First-principles data

formula; space group; case; theory; remark; electron effective mass [m_e]
Nb2Mo2O11; R-3m, no. 166; freestanding sheet, 1 layer; mTASK; -; 0.58
HfSnPtSe6; R3, no. 146; freestanding sheet, 3 layers; HISS; -; 1.34
Li2ZnSi; F-43m, no. 216; -; optPBE-vdW; doubtful: the gap is so narrow that the bands may be inverted; 0.43
RbKTlFeO4; I-4, no. 82; -; r²SCAN; not the ground state; 0.32